{"formula": "B1 CaO", "case": "+1.2% isotropic strain within the (001) plane", "xc": "PET-MAD-S 1.6 (machine-learned potential)", "E_strain [meV atom⁻¹]": 2.868, "average in-plane stress (tensile positive) [GPa]": 2.699}